Li<sub>3</sub>Cl<sub>2</sub>At in Imm2, #44 by DD-r2SCANH -> theoretical lowest direct bandgap 5.843 eV